Within MACE-MPA-0 (machine-learned potential), Nb2VW [P4/mmm] is found to have a lowest zone-center optical phonon frequency (negative if imaginary) of 111.6 cm-1. GaInO4Sr [#74] was studied in SevenNet-l3i5 (machine-learned potential), where its lowest zone-center optical phonon frequency (negative if imaginary) equals 100.2 cm-1. Within DFT-r2SCAN, ordered Hg0.5Zn0.5Se [#186] is found to have a lowest zone-center optical phonon frequency (negative if imaginary) of 20.65 cm-1. Within DFT-PBEsol, Ag4CuIn [#216] is found to have a lowest zone-center optical phonon frequency (negative if imaginary) of -62.89 cm-1. Within SevenNet-0 (machine-learned potential), Na6Si2O7 (hexasodium disilicate) [#13] is found to have a lowest zone-center optical phonon frequency (negative if imaginary) of 50.99 cm-1. GaNiPdSc [#216] was studied in MACE-MPA-0 (machine-learned potential), where its lowest zone-center optical phonon frequency (negative if imaginary) equals 107.9 cm-1. Cu7Ni5 [#156] was studied in MACE-MPA-0 (machine-learned potential), where its lowest zone-center optical phonon frequency (negative if imaginary) equals 29.57 cm-1. Within PET-OMat-S (machine-learned potential), Ni8Pt [#139] is found to have a lowest zone-center optical phonon frequency (negative if imaginary) of 133.3 cm-1. Fe2Ni4PdPt [#123] was studied in DFT-PBEsol, where its lowest zone-center optical phonon frequency (negative if imaginary) equals 119.2 cm-1. Within PET-OMAD-S (machine-learned potential), In5NSb4 [#65] is found to have a lowest zone-center optical phonon frequency (negative if imaginary) of -129.6 cm-1. Within MACE-MPA-0 (machine-learned potential), InCo2AsP [Fmm2] (remark: doubtful: it relaxed to a cell whose proportions differ from the given one's by over 8%) is found to have a lowest zone-center optical phonon frequency (negative if imaginary) of 77.99 cm-1. AuPbAs [P213] was studied in PET-OMAD-S (machine-learned potential), where its lowest zone-center optical phonon frequency (negative if imaginary) equals 35.52 cm-1. Within PET-OMat-S (machine-learned potential), Bi2Ti3VZr3 [#189] is found to have a lowest zone-center optical phonon frequency (negative if imaginary) of 78.19 cm-1. AuPd5 [#12] was studied in PET-OMat-S (machine-learned potential), where its lowest zone-center optical phonon frequency (negative if imaginary) equals 85.54 cm-1. Within MACE-MPA-0 (machine-learned potential), PtNi4 [Immm] is found to have a lowest zone-center optical phonon frequency (negative if imaginary) of 97.25 cm-1. Within DFT-PBEsol, Hf3Nb3Pt2 [#25] is found to have a lowest zone-center optical phonon frequency (negative if imaginary) of 87.33 cm-1. O15SrV10 [#64] (+2% uniaxial strain along [010]) was studied in MACE-MPA-0 (machine-learned potential), where its lowest zone-center optical phonon frequency (negative if imaginary) equals -195.7 cm-1. A free-standing 2D crystal of CrS2 (chromium disulfide) was studied in DFT-r2SCAN (remark: not the ground state), where its lowest zone-center optical phonon frequency (negative if imaginary) equals 206.1 cm-1. Within DFT-r2SCAN, InKTe [#63] is found to have a lowest zone-center optical phonon frequency (negative if imaginary) of 38.77 cm-1. Within PET-OMat-S (machine-learned potential), CoZr5 [#65] is found to have a lowest zone-center optical phonon frequency (negative if imaginary) of -54.82 cm-1. Within DFT-PBEsol, Co3Ni3TaW [#38] is found to have a lowest zone-center optical phonon frequency (negative if imaginary) of 99.63 cm-1. Within DFT-PBEsol, BaCdAsF [P4/nmm] (-0.75% uniaxial strain along [001]) is found to have a lowest zone-center optical phonon frequency (negative if imaginary) of 59.46 cm-1. Within PET-OMat-S (machine-learned potential), Pt3Rh [#221] (+2.4% biaxial strain in the (001) plane) is found to have a lowest zone-center optical phonon frequency (negative if imaginary) of 100.7 cm-1. Within PET-OMAD-S (machine-learned potential), In2Zn5 [#166] is found to have a lowest zone-center optical phonon frequency (negative if imaginary) of 35.67 cm-1.